Calculated properties

According to transition-state theory on HSE06-D3(BJ)//r²SCAN+rVV10 with a ωB97M-V cluster correction, the reaction O-WF3(OH)2* + H2O → O-WF2(OH)3* + HF (co-reactant's ligand exchange; following O-H* + WF6 → O-WF5* + HF and then O-WF5* + H2O → O-WF4(OH)* + HF and then O-WF4(OH)* + H2O → O-WF3(OH)2* + HF; the grafted W is bonded to one O of the surface) on α-cristobalite SiO2(101) with 4.9 single silanols per nm² (1.63 nm² cell) (remark: r2SCAN+rVV10 missed its lab check on barriers; a higher saddle may lie on the way; the products lie above the transition state) has a log10 k for the surface reaction of the adsorbed reactant (k in s⁻¹, 300 °C) of 1.7 and a log10 k for the surface reaction of the adsorbed reactant (k in s⁻¹, 400 °C) of 3.2.